Calculations on germanium (Ge) (P6<sub>3</sub>/mmc) (hexagonal-diamond structure, in tension along [10-10], other stresses relaxed) with RPBE (remark: the same calculation in r2SCAN missed its lab check) yield an ideal tensile strength σ<sub>ideal</sub> at the first Cauchy stress maximum of 11.3 GPa.
Calculations on boron nitride (BN) (P6<sub>3</sub>mc) (wurtzite phase, under uniaxial tensile stress in the [2-1-10] direction) with RPBE (remark: the same calculation in r2SCAN missed its lab check; in r2SCAN an instability sets in before the peak) yield an ideal tensile strength σ<sub>ideal</sub> at the first Cauchy stress maximum of 86.3 GPa.
With RPBE, we obtain for the Σ5 (310)/[001] symmetric tilt boundary in face-centred cubic Cu (tension normal to the boundary at 0 K, lateral lattice fixed, 40-site bicrystal, minimum width 3.6 Å, boundary spacing 12 Å, 520 eV cutoff) (remark: not checked against measurements; usually a few % past an instability) a highest normal stress reached in ideal tensile deformation of 12.8 GPa.
With RPBE, we obtain for SiC (P63mc) (wurtzite structure, in tension along [10-10], other stresses relaxed) (remark: the same calculation in r2SCAN missed its lab check) an ideal tensile strength σ<sub>ideal</sub> at the first Cauchy stress maximum of 49.3 GPa.
Calculations on an ordered alloy with Fe on 1 of 8 Ti sites in titanium nitride (TiN) (Fm-3m) (neutral Ti7FeN8 cell of symmetry Fm-3m, in tension along [100], other stresses relaxed) with RPBE (remark: not checked against measurements; earlier instabilities weren't tested; the pure host has one before its peak) yield an ideal tensile strength σ<sub>ideal</sub> at the first Cauchy stress maximum of 26.3 GPa, an engineering tensile strain at peak stress of 15 % and a relative change in theoretical tensile strength σ<sub>th</sub> vs. the pure host of -7.1 %.
Calculations on an ordered alloy with Hf on 1 of 16 Ru sites in ruthenium (Ru) (P6<sub>3</sub>/mmc) (Ru<sub>15</sub>Hf (P-6m2), uncharged cell, stretched in the [0001] direction with all other strains free to relax) with DFT (PBEsol) (remark: not checked against measurements; earlier instabilities weren't tested; the pure host has one before its peak) yield an ideal tensile strength σ<sub>ideal</sub> at the first Cauchy stress maximum of 36.7 GPa, an engineering tensile strain at peak stress of 12.5 % and a relative change in theoretical tensile strength σ<sub>th</sub> vs. the pure host of -23.0 %.